Calculated properties

optB88-vdW gives a (001)-oriented slab of LaPd$_4$Sn$_6$ (thickness: approx. 10 Å, indexing: ordered cell) (remark: doubtful) a DOS near E$_F$ (about ±0.2 eV) of 0.408 states/eV per atom. LDA gives tetragonal AgCuTl$_2$Cl$_6$ in #139 a DOS near E$_F$ (about ±0.2 eV) of 0.192 states/eV per atom. r2SCAN gives the (100) surface of Ti2MoAl3 in Cmmm (4.1 Å film) a DOS near E$_F$ (about ±0.2 eV) of 0.898 states/eV per atom. r2SCAN predicts that the (11$\bar{2}$0) trigonal ScPd$_2$AgGa$_2$ surface in #164 (8.8 Å thick film) has a DOS near E$_F$ (about ±0.2 eV) of 0.455 states/eV per atom. r2SCAN predicts that the (11$\bar{2}$0) trigonal NiAuSnSb surface in #156 (8.2 Å thick film) has a DOS near E$_F$ (about ±0.2 eV) of 0.578 states/eV per atom. PBEsol gives the (110) surface of MgY2Ag in P4/mmm (7.8 Å film) a DOS near E$_F$ (about ±0.2 eV) of 1.303 states/eV per atom. PBEsol gives the (110) tetragonal Y$_3$ScAg$_2$ surface in #123 (10.1 Å thick film) a DOS near E$_F$ (about ±0.2 eV) of 1.151 states/eV per atom. PBEsol predicts that tetragonal La$_4$CuZn in #123 has a DOS near E$_F$ (about ±0.2 eV) of 1.047 states/eV per atom. r2SCAN predicts that the (010) monoclinic Sc$_6$GeTe$_5$ surface in #12 (18.3 Å thick film) has a DOS near E$_F$ (about ±0.2 eV) of 0.658 states/eV per atom. HSE06 predicts that hexagonal TaGe$_2$ in #180 has a DOS near E$_F$ (about ±0.2 eV) of 0.306 states/eV per atom. PBEsol predicts that the (100) surface of NbNiAs in Pnma (12.5 Å film) has a DOS near E$_F$ (about ±0.2 eV) of 0.687 states/eV per atom. HSE12s+SOC gives the (110) tetragonal MgPt$_2$Al surface in #123 (8.2 Å thick film) a DOS near E$_F$ (about ±0.2 eV) of 0.344 states/eV per atom. TASK gives the (010) monoclinic Zr$_2$CoNi surface in #11 (6.0 Å thick film) a DOS near E$_F$ (about ±0.2 eV) of 0.746 states/eV per atom. HSE06 predicts that tetragonal Ag$_2$Cu$_3$ in #129 has a DOS near E$_F$ (about ±0.2 eV) of 0.255 states/eV per atom. WC gives the (11$\bar{2}$0) rhombohedral ordered ScTe$_{0.5}$S$_{0.5}$ surface in #160 (7.5 Å thick film) a DOS near E$_F$ (about ±0.2 eV) of 0.818 states/eV per atom. MS-PBEl gives a (111)-oriented slab of Ir$_6$Al$_2$B (about 9 Å thick, orientation given in the ordered crystal's axes, with gallium in place of the outermost aluminum) a DOS near E$_F$ (about ±0.2 eV) of 0.889 states/eV per atom.